Computed values

Compound	Space group	Case	Functional	Remark	Result
2H-MoSe2	P63/mmc	Sn substituting for Mo, 1 in 8	rVV10	doubtful: the moment doesn't fit the electron count, so bands are partly filled on this k-mesh	total magnetization of the cell 1.291 Bohr magnetons; largest atomic spin magnetic moment 0.269 Bohr magnetons
γ-CuMoO4	P-1	In substituting for Cu (site 2 of 3), 1 in 6	mBEEF	-	total magnetization of the cell 4 Bohr magnetons; largest atomic spin magnetic moment 0.624 Bohr magnetons
Na2ZrTeO6	R-3	V substituting for Zr, 1 in 4	PBEsol+SOC	-	total magnetization of the cell 1 Bohr magnetons; largest atomic spin magnetic moment 0.947 Bohr magnetons; magnitude of the largest atomic orbital magnetic moment 0.242 Bohr magnetons
ringwoodite (Mg2SiO4)	-	Ir substitutional on Si (IrSi), substitution level 1/4	GAM	-	total magnetization of the cell 0.999 Bohr magnetons; largest atomic spin magnetic moment 0.646 Bohr magnetons
cubic perovskite KTaO3	-	Zn substitutional on Ta (ZnTa), substitution level 1/8	PBEsol0	doubtful	total magnetization of the cell 0.250 Bohr magnetons; largest atomic spin magnetic moment 0.025 Bohr magnetons
Cs2HfBrI5	I4mm	neutral H interstitial (H_{i}), 36-atom simulation cell	HSE06 hybrid DFT	doubtful	total magnetization of the cell 1 Bohr magnetons
Hf4Cr2CN5	P-3m1	neutral vacant N site (VN) (next to 6 Cr), 48-atom simulation cell	HSE06 hybrid DFT	doubtful	total magnetization of the cell 17.84 Bohr magnetons
2H-InAs	-	Nb substitutional on In (NbIn), substitution level 1/18	r²SCAN+D3(BJ)	doubtful: the moment doesn't fit the electron count, so bands are partly filled on this k-mesh	total magnetization of the cell 1.75 Bohr magnetons; largest atomic spin magnetic moment 1.151 Bohr magnetons
AgCrP2S6	P2/c	Hg substitutional on Ag (HgAg), substitution level 1/4	DFT-LDA	not the ground state	total magnetization of the cell 11 Bohr magnetons; largest atomic spin magnetic moment 3.006 Bohr magnetons
CsSc2F7	Cmmm	neutral F interstitial, 30-atom cell	DFT-LDA	-	total magnetization of the cell 1 Bohr magnetons; largest atomic spin magnetic moment 0.445 Bohr magnetons
In8N3As5	Pmm2	neutral vacant In site (VIn) (site 2 of 5), 32-atom simulation cell	DFT (PBEsol)	doubtful	total magnetization of the cell 0.433 Bohr magnetons; largest atomic spin magnetic moment 0.119 Bohr magnetons
spinel Ni2GeO4	-	Sn substitutional on Ni (SnNi), 25% Sn-doped	DFT-LDA	doubtful: the moment doesn't fit the electron count, so bands are partly filled on this k-mesh	total magnetization of the cell 4.447 Bohr magnetons; largest atomic spin magnetic moment 1.299 Bohr magnetons